Computed values

Formula	Space group	Theory	Volume [Å^3/atom]
Zn3CdAl2P2N8	P1	r2SCAN+SOC	10.8
Nb2Pt3Zn	P4/mmm	PBEsol	15.2